We ran DFT (r2SCAN) on silver(I,III) oxide (P42/m) and found that its shear modulus is 16 GPa and its Young's modulus is 46 GPa.

When Nb2Ti2Ba2KRbO12 (Pm) is calculated with DFT (r2SCAN), the shear modulus is 39 GPa and the Young's modulus is 106 GPa.